Computed values

With PBEsol, we obtain for Mn<sub>6</sub>Fe<sub>3</sub>CoGe<sub>6</sub> (P312, trigonal) a total magnetic moment per atom of 1.39 Bohr magnetons per atom.

With HSE06, we obtain for a neutral H interstitial in Ba4SbS2 (P21/m) (28-atom cell, from the pure elements) (remark: doubtful: it includes the strain energy of another functional's geometry) an energy of formation of -1.32 eV.

Calculations on a (101)-oriented Co<sub>3</sub>Si surface (I4/mcm, tetragonal) (6.0 Å thin film) with HSE06 yield a total magnetic moment per atom of 1.41 Bohr magnetons per atom.

With r²SCAN, we obtain for PdNiGe (P4/nmm) a length of lattice vector a of 3.610 angstrom and a cell length c of 6.214 angstrom. As measured, it has a = 3.595, c = 6.272 Å (PbFCl type, X-ray diffraction).

With PBEsol, we obtain for the (10-10) surface of NiAs-type NbS (P63/mmc) (14.1 Å film) a theoretical band gap of 0.00 eV.

With r2SCAN+rVV10, we obtain for a substitutional Pd impurity at the Cu site in stannite-type Cu<sub>2</sub>CdSnSe<sub>4</sub> (1/8 substitution) (remark: doubtful) a total magnetic moment per cell of 0.333 μ_B and a highest spin moment of any atom of 0.138 μ_B.

With PBEsol, we obtain for a (11-20)-oriented CaTlSbCl<sub>6</sub> surface (P312, trigonal) (10.5 Å thin film) an EA of 3.77 eV.

Calculations on a neutral Te vacancy (site 4 of 7) in CdZn6Te7 (R3m) (42-atom cell) with HSE06 yield a theoretical maximum gap around the Fermi energy of 1.874 eV and a theoretical energy separation between the highest filled and lowest empty states of 1.874 eV.

Calculations on a substitutional Co impurity at the S site in GaS (R-3m, rhombohedral) (1/14 substitution) with r²SCAN yield a total magnetic moment per cell of 1 μ_B and a highest spin moment of any atom of 1.570 μ_B.

Calculations on CaVGe<sub>3</sub> (P6<sub>3</sub>/mmc, hexagonal) with PBEsol yield a volume of 18.2 Å³ per atom.

With PBEsol, we obtain for Cd<sub>3</sub>SnTe<sub>4</sub> (Pm-3m, cubic) a ΔE<sub>f</sub> of -0.28 eV atom⁻¹.

With PBEsol, we obtain for AgCu<sub>2</sub>MnSe<sub>4</sub> (I-42m, tetragonal) a ΔE<sub>f</sub> of -0.15 eV atom⁻¹.

Calculations on a free-standing 2D crystal of Sn<sub>2</sub>HfSiO<sub>6</sub> (R3, rhombohedral) (3-layer) with HSEsol yield a theoretical direct band gap of 3.911 eV.

Calculations on Ta<sub>2</sub>MoCo (P4/mmm, tetragonal) with PBEsol yield a theoretical band gap of 0.00 eV.

With HSE06, we obtain for BaCaCuAl (R3m) a density of electronic states g(E) within roughly 0.4 eV on either side of the Fermi level of 0.742 states/eV per atom.

With HSE06+D3, we obtain for a free-standing 2D crystal of Sb<sub>2</sub>SeTe<sub>2</sub> (P2<sub>1</sub>/m, monoclinic) (3-layer) a cleavage energy of 0.25 J m-2.